{"formula": "Ga3SbN2", "sg": "Cmc2_1, orthorhombic", "xc": "GGA-PBEsol", "volume [Å^3/atom]": 15}